DFT results

According to r²SCAN+rVV10, Co7Sc4Ge6 in #229 has a plasmonic quality −ε1/ε2 at 633 nm of 0.00, a reflectance at 633 nm of 58 %, a mean ε2 of the transitions between bands from 800 to 2500 nm of 28.4, a mean absorption of a small sphere in water from 700 to 1350 nm of 3.12 μm² per μm³ and a mean absorption of a small sphere in water from 400 to 700 nm of 12.5 μm² per μm³.
According to r²SCAN, Co3In2S2 in R-3m has a plasmonic quality −ε1/ε2 at 633 nm of 0.00, a reflectance at 633 nm of 48 %, a mean ε2 of the transitions between bands from 800 to 2500 nm of 21.8, a mean absorption of a small sphere in water from 700 to 1350 nm of 3.9 μm² per μm³ and a mean absorption of a small sphere in water from 400 to 700 nm of 13.8 μm² per μm³.